4H-SiC:O (P63mc, [O] = 1.3×10²¹ cm⁻³, 2.78% of Si sites), ordered neutral dopants, h site next to 4 C, undoped-host r2SCAN lattice, site symmetry Cs, no SOC
functional: HSE06 on r2SCAN geometries
remark: not checked against measurements; another form is close in energy, and other methods may prefer it
computed center of gravity of the majority-spin in-gap impurity band relative to the valence-band maximum: 0.39 eV
computed bottom of the majority-spin impurity band in the band gap, measured from the valence band maximum: 0.21 eV
computed highest energy of the dopant-induced gap band in the majority spin channel with respect to the VBM: 0.69 eV
in-gap impurity band filling (majority spin): 100 %
O contribution to the majority-spin impurity band in the band gap: 18 %
fraction of the majority-spin in-gap impurity band localized on the nearest neighbors of O: 45 %

amorphous In-Ga mixed oxide with a molar In-to-Ga ratio of 1:2, Ga atom (bonded to 4 O; 2.64 Å from the defect) at interstitial H (charge -1; as a hydroxyl; nearest metals Ga at 2.5 Å, Ga at 2.5 Å, Ga at 2.5 Å, Ga at 2.6 Å and In at 2.8 Å)
functional: HSE06 on r2SCAN geometries
remark: such values missed their lab check; a learned potential made the glass; metals trap two of the electrons, and in HSE06 such forms are almost never as stable as charge +1; includes a lasting rearrangement of the glass
C_Q(⁷¹Ga): 20.3 MHz